r2SCAN+rVV10 predicts that Ti4MoAl (space group P4/mmm) has a density of electronic states g(E) within roughly 0.2 eV on either side of the Fermi level of 1.186 states/eV per atom.
DFT-LDA gives Ca<sub>4</sub>Pd (space group Pm-3m) a density of electronic states g(E) within roughly 0.2 eV on either side of the Fermi level of 0.680 states/eV per atom.
DFT (r2SCAN) predicts that Mo<sub>3</sub>Ta (space group Immm) (+4.5% shear strain between [010] and [001]) has a density of electronic states g(E) within roughly 0.2 eV on either side of the Fermi level of 0.447 states/eV per atom, a mean Fermi velocity ⟨v<sub>F</sub>⟩ of 7.464 10⁵ m/s, an energy relative to the unstrained structure of 15.51 meV/atom and a shear component of the stress tensor of 6.853 GPa.
DFT (r2SCAN) gives Ni<sub>5</sub>Sb (space group Cmmm) a density of electronic states g(E) within roughly 0.2 eV on either side of the Fermi level of 1.223 states/eV per atom.
DFT-LDA gives As<sub>2</sub>SSc<sub>3</sub> (space group P-3m1) (+1.2% biaxial strain in the (0001) plane) a density of electronic states g(E) within roughly 0.2 eV on either side of the Fermi level of 0.328 states/eV per atom, an energy relative to the unstrained structure of 2.977 meV/atom and a mean biaxial stress (tension positive) of 2.119 GPa.
DFT (r2SCAN) gives GeW<sub>3</sub> (space group P4/mmm) a density of electronic states g(E) within roughly 0.2 eV on either side of the Fermi level of 0.693 states/eV per atom, a mean Fermi velocity ⟨v<sub>F</sub>⟩ of 4.977 10⁵ m/s, a polarization-averaged intraband plasma energy of 6.479 eV, a Drude ħω_p (ab-plane component) of 6.312 eV, a bare c-axis plasma frequency ω<sub>p</sub>,c of 6.800 eV and a product of resistivity and electron mean free path, averaged over directions of 7.519 10⁻¹⁶ Ω m².
DFT (r2SCAN) gives BaHg (space group Pm-3m) a density of electronic states g(E) within roughly 0.2 eV on either side of the Fermi level of 0.706 states/eV per atom and a mean Fermi velocity ⟨v<sub>F</sub>⟩ of 6.716 10⁵ m/s.
DFT (PBEsol) predicts that AgIrTi<sub>2</sub> (space group P4/mmm) (on the lattice of Sc2IrAg) has a density of electronic states g(E) within roughly 0.2 eV on either side of the Fermi level of 1.150 states/eV per atom and a mean Fermi velocity ⟨v<sub>F</sub>⟩ of 2.465 10⁵ m/s.
hybrid DFT (HSE06) gives CuGaY<sub>2</sub> (space group P4/mmm) a density of electronic states g(E) within roughly 0.2 eV on either side of the Fermi level of 0.551 states/eV per atom and a mean Fermi velocity ⟨v<sub>F</sub>⟩ of 4.350 10⁵ m/s.
DFT-LDA gives Hf2Ti3Rh (space group R-3m) a density of electronic states g(E) within roughly 0.2 eV on either side of the Fermi level of 1.296 states/eV per atom.
DFT-LDA predicts that AsTiZr (space group I4/mmm) (at 10 GPa) has a density of electronic states g(E) within roughly 0.2 eV on either side of the Fermi level of 0.525 states/eV per atom.
DFT (r2SCAN) gives CoFe<sub>2</sub>Ni<sub>3</sub> (space group P2/m) (on the lattice of Fe2CoPt3) a density of electronic states g(E) within roughly 0.2 eV on either side of the Fermi level of 0.684 states/eV per atom, a spin polarization around the Fermi energy of -58.51 % and a largest on-site spin moment of 3.291 Bohr magnetons.